{"formula": "pristine tantalum (110) substrate", "case": "surface Ta atom (bonded to 10 Ta, and to 2 O of the adsorbate; 0.1 Å above the adsorbate-free surface's top heavy atom) beside intact adsorbed acetic acid, at a coverage of 0.81/nm²", "xc": "r2SCAN ΔSCF on r2SCAN+rVV10 geometries", "remark": "at best metastable, as a reacted form is lower", "core-level Ta 4f7/2 binding energy (from the Fermi level, calibrated to one measured line) [eV]": 22.39, "core-level Ta 4f7/2 binding-energy shift (relative to the substrate's own line) [eV]": 0.82, "initial-state part of the Ta 4f7/2 shift (relative to the substrate's own line) [eV]": 0.95, "final-state (screening) part of the Ta 4f7/2 shift (relative to the substrate's own line) [eV]": -0.13}
{"formula": "bare cubic TaN(100), distorted", "case": "surface Ta atom (bonded to 4 N, and to N of the adsorbate; 0.5 Å below the adsorbate-free surface's top heavy atom) beside intact adsorbed W(NtBu)2(NMe2)2, coverage 0.65 per nm²", "xc": "PBEsol ΔSCF on r2SCAN+rVV10 geometries", "remark": "its lab check passed, but had no case like this; the thin slab distorts; the surface is metastable, as it has a lower form; the slab is probably too thin, so it may be 0.4 eV off; its calibration, in a metal, may not carry over; at best metastable, as a reacted form is lower; a bond of the surface opens", "core-level Ta 4f7/2 binding energy (from the Fermi level, calibrated to one measured line) [eV]": 23.29}